DFT results

formula	space group	functional	calculated widest gap near the Fermi level [eV]	calculated gap between filled and empty levels [eV]
GaAl5As6	C222	DFT-PBEsol	1.328	1.328